First-principles data

| Formula | Space group | Theory | Result |
|---|---|---|---|
| Pb4SSeTe2 | No. 10 | DFT (r2SCAN) | calculated max. energy gap near EF 0.853 eV; calculated HOMO-LUMO energy gap ΔEHL 0.853 eV |
| SnNb6Hf6Si3 | No. 148 | MACE-MPA-0 (machine-learned potential) | E_form -0.33 eV/atom |